First-principles data

amorphous In-Ga-O with In:Ga = 1:2, Ga atom (bonded to 5 O; 3.92 Å from the defect) at an O vacancy (charge +2; the missing O was bonded to 1 In and 2 Ga; nearest metals Ga at 2.0 Å, Ga at 2.3 Å, In at 2.5 Å, Ga at 2.9 Å and Ga at 3.1 Å) | HSE06 on r2SCAN geometries (remark: such values missed their lab check; a learned potential made the glass) | nuclear quadrupole coupling constant C_Q of ⁷¹Ga 24.2 MHz
amorphous In-Ga-O with In:Ga = 1:5, Ga atom (bonded to 5 O; 2.65 Å from the defect) at interstitial H (charge -1; as a hydroxyl; nearest metals Ga at 2.2 Å, Ga at 2.3 Å, Ga at 2.3 Å, Ga at 2.6 Å and Ga at 2.7 Å) | LAK on r2SCAN geometries (remark: such values missed their lab check; a learned potential made the glass; metals trap two of the electrons, and in HSE06 such forms are almost never as stable as charge +1; includes a lasting rearrangement of the glass) | nuclear quadrupole coupling constant C_Q of ⁷¹Ga -14.5 MHz
amorphous Ga-Zn-O with Ga:Zn = 2:1, Ga atom (bonded to 4 O; 2.90 Å from the defect) at interstitial H (charge +1; as a hydroxyl; nearest metals Zn at 2.3 Å, Ga at 2.4 Å, Ga at 2.9 Å, Zn at 3.0 Å and Ga at 3.1 Å) | LAK on r2SCAN geometries (remark: such values missed their lab check; a learned potential made the glass; includes a lasting rearrangement of the glass) | nuclear quadrupole coupling constant C_Q of ⁷¹Ga 15.8 MHz
In-Ga-Zn oxide (amorphous, 2:1:2 metal atomic ratio), Ga atom (bonded to 5 O; 2.94 Å from the defect) at an O vacancy with one H 2.3 Å away (charge -1; as H on metal; the missing O was bonded to 2 In and 1 Zn; the metals nearest to the vacant site are In at 1.6 Å, In at 1.8 Å, Zn at 2.3 Å, Zn at 2.8 Å and Zn at 3.3 Å) | LAK on r2SCAN geometries (remark: such values missed their lab check; a learned potential made the glass; metals trap two of the electrons, and in HSE06 such forms are almost never as stable as charge +1) | nuclear quadrupole coupling constant C_Q of ⁷¹Ga -20.3 MHz
amorphous Ga-Zn oxide (Ga:Zn = 5:1), Ga atom (bonded to 4 O; 3.96 Å from the defect) at interstitial H (charge -1; as H on metal; nearest metals Zn at 1.6 Å, Ga at 1.7 Å, Ga at 3.0 Å, Ga at 3.1 Å and Ga at 3.6 Å) | HSE06 on r2SCAN geometries (remark: such values missed their lab check; a learned potential made the glass; usually not the lowest form at this charge) | nuclear quadrupole coupling constant C_Q of ⁷¹Ga -23.8 MHz
amorphous Ga-Zn-O with Ga:Zn = 1:1, Ga atom (bonded to 4 O at 1.81 to 1.87 Å), non-defective cell, melt-quench realization 3 | r2SCAN meta-GGA (remark: such values missed their lab check; a learned potential made the glass) | nuclear quadrupole coupling constant C_Q of ⁷¹Ga 14.3 MHz | asymmetry parameter η of the electric field gradient tensor 0.52
amorphous In-Ga-Zn oxide (In:Ga:Zn = 1:4:1), Ga atom (bonded to 5 O; 3.47 Å from the defect) at an O vacancy holding one H (charge -1; as H on metal; the missing O was bonded to 3 Ga and 1 Zn; nearest metals Ga at 1.5 Å, Ga at 1.8 Å, Zn at 2.2 Å, Ga at 2.4 Å and Zn at 3.4 Å) | LAK on r2SCAN geometries (remark: such values missed their lab check; a learned potential made the glass; it may ionize in a larger cell; metals trap two of the electrons, and in HSE06 such forms are almost never as stable as charge +1) | nuclear quadrupole coupling constant C_Q of ⁷¹Ga -14.8 MHz
amorphous In-Ga-O with In:Ga = 2:1, Ga atom (bonded to 4 O; 3.11 Å from the defect) at interstitial H (charge -1; as H on metal; nearest metals Ga at 1.6 Å, In at 2.1 Å, Ga at 3.0 Å, Ga at 3.1 Å and Ga at 3.4 Å) | HSE06 on r2SCAN geometries (remark: such values missed their lab check; a learned potential made the glass; usually not the lowest form at this charge) | nuclear quadrupole coupling constant C_Q of ⁷¹Ga -17.4 MHz